formula, symmetry, method, ΔE_f [eV atom⁻¹]
monoclinic Zn3STeSe, Cc, DFT (PBEsol), -0.61